Crystal; Symmetry; Case; Method; Remark; Result
wurtzite GaN; P63mc; B on Ga's site next to a vacancy of Ga, charge -1, C1 symmetry, local vibrational mode: the 6th highest of 6 found about its light atoms, mostly of atoms other than the defect's B, in a phonon gap; DFT-r2SCAN; -; "fraction of the mode's kinetic energy on one N atom 1.59 Å from the defect B atom 0.50; KE(defect B)/KE(mode) 0.09; kinetic energy fraction of the mode localized on a Ga atom near the defect 0.07; fraction of the mode's kinetic energy on one N atom 1.66 Å from the defect B atom 0.06"
zinc-blende indium phosphide; -; defect pair of an oxygen atom occupying a phosphorus lattice site and a silicon atom occupying an indium lattice site, charge +2, Cs symmetry, local vibrational mode: the 2nd highest of 7 found about its light atoms, an asymmetric P-Si-P stretch; DFT-r2SCAN; the defect has a further local mode, which wasn't calculated; "KE(defect Si)/KE(mode) 0.62; fraction of the mode's kinetic energy on a P atom 2.32 Å from the defect's Si atom (larger fraction of 2 such atoms) 0.16; kinetic energy fraction of the mode localized on the smaller contributor of the 2 P neighbors at 2.32 Å from the defect Si 0.16; KE(defect O)/KE(mode) 0.03; angular deviation from ⟨110⟩ of the motion of the silicon atom in the defect 0 deg"